a-InGaZnO4 (cooling rate 3 K/ps), O atom (bonded to 2 Ga and 1 Zn; 2.97 Å from the defect) at an O vacancy holding two H (charge 0; as two H on metals; the missing O was bonded to 2 In and 1 Ga; nearest metals Ga at 1.9 Å, In at 2.0 Å, In at 2.5 Å, Zn at 3.1 Å and Ga at 3.4 Å) by r²SCAN (remark: such values missed their lab check; a learned potential made the glass) => nuclear quadrupole coupling constant C_Q of ¹⁷O 4.89 MHz, quadrupolar asymmetry parameter ηQ 0.38